DFT results

## 3-hexyne adsorbed on Ru(0001), with a quarter layer of O in hcp hollows (2×2), coverage 0.99 per nm², intact
rev-vdW-DF2 results
shortest bond from adsorbate C to surface Ru: 2.07 Å